First-principles data

[HSE06+SOC] LaMg2TaN4 [Pmn21], holes: Seebeck coefficient at 300 K (doping 1e+18 per cm³) = 636 μV/K, Seebeck coefficient at 300 K (doping 1e+19 per cm³) = 438 μV/K, Seebeck coefficient at 300 K (doping 1e+20 per cm³) = 244 μV/K, Seebeck coefficient at 300 K (doping 1e+21 per cm³) = 83 μV/K
[r²SCAN+U+SOC] Mg2Mo3O8 [P63mc], electrons (remark: The electrons are so heavy that they may hop rather than move in bands, which the calculation assumes): Seebeck coefficient at 300 K (doping 1e+18 per cm³) = -800 μV/K, Seebeck coefficient at 300 K (doping 1e+19 per cm³) = -602 μV/K, Seebeck coefficient at 300 K (doping 1e+20 per cm³) = -403 μV/K, Seebeck coefficient at 300 K (doping 1e+21 per cm³) = -204 μV/K
[r²SCAN+SOC] CaPtGe2 [Immm], holes (remark: The undoped crystal's own electrons and holes change the coefficient by 10 μV/K or more up to 10²¹ per cm³ at 300 K, up to 10²¹ at 600 K and up to 10²¹ at 900 K, and the second set's often at heavier doping and lower temperature too. Those values, of which some even have their sign reversed, hang on the overlap, and on giving electrons and holes the same relaxation time. HSE06 gives these bands no gap): Seebeck coefficient at 300 K (doping 1e+18 per cm³) = -7 μV/K, Seebeck coefficient at 300 K (doping 1e+19 per cm³) = -7 μV/K, Seebeck coefficient at 300 K (doping 1e+20 per cm³) = -7 μV/K, Seebeck coefficient at 300 K (doping 1e+21 per cm³) = -10 μV/K
[r²SCAN+SOC] stibnite antimony trisulfide, valence-band holes: Seebeck coefficient at 300 K (doping 1e+18 per cm³) = 544 μV/K, Seebeck coefficient at 300 K (doping 1e+19 per cm³) = 352 μV/K, Seebeck coefficient at 300 K (doping 1e+20 per cm³) = 194 μV/K, Seebeck coefficient at 300 K (doping 1e+21 per cm³) = 73 μV/K